{"formula": "B3 P2 Sb1", "sg": "No. 115", "xc": "r2SCAN", "energy of formation [eV/atom]": -0.1}
{"formula": "Ca4 Ni1 Ru3 Zn2", "sg": "No. 8", "xc": "PET-OMat-S (machine-learned potential)", "energy of formation [eV/atom]": -0.1}
{"formula": "K2PtS2", "sg": "Cmc21", "xc": "r2SCAN", "energy of formation [eV/atom]": -1.1}
{"formula": "As1 Li1 Na2 Se4", "sg": "No. 82", "xc": "LDA", "energy of formation [eV/atom]": -0.7}
{"formula": "Co1 Ge1 Ta1", "sg": "No. 129", "xc": "r2SCAN", "energy of formation [eV/atom]": -0.3}
{"formula": "C2 Mg4 Sb1 Sn1", "sg": "No. 187", "xc": "HSE06", "energy of formation [eV/atom]": 0.4}
{"formula": "cubic inverse perovskite Ca3GeO", "xc": "r2SCAN", "energy of formation [eV/atom]": -1.7}
{"formula": "La3 O2 S1", "sg": "No. 164", "xc": "MACE-MPA-0 (machine-learned potential)", "energy of formation [eV/atom]": -2.7}
{"formula": "Al1 Cu1 O6 Sn2", "sg": "No. 146", "xc": "vdW-DF-cx", "remark": "doubtful: it includes the strain energy of another functional's geometry", "energy of formation [eV/atom]": -1.8}
{"formula": "Ba2Zn4AlGaPb2", "sg": "Amm2", "xc": "PBEsol", "energy of formation [eV/atom]": -0.3}
{"formula": "Ni2 Ta1", "sg": "No. 191", "xc": "rMS-RPBEl", "energy of formation [eV/atom]": -0.2}
{"formula": "Ca9 Se1 Te2", "sg": "No. 12", "xc": "PBEsol", "energy of formation [eV/atom]": -0.8}
{"formula": "Cd1 F4 Sr1", "sg": "No. 36", "xc": "r2SCAN", "energy of formation [eV/atom]": -3.3}
{"formula": "GaAl4N5", "sg": "Imm2", "xc": "r2SCAN", "energy of formation [eV/atom]": -1.5}
{"formula": "Bi1 Nb2 O8 Sb1", "sg": "No. 82", "xc": "r2SCAN", "energy of formation [eV/atom]": -2.2}
{"formula": "Ca3 La4 Mg3", "sg": "No. 10", "xc": "PET-MAD-S 1.6 (machine-learned potential)", "remark": "doubtful", "energy of formation [eV/atom]": 0.0}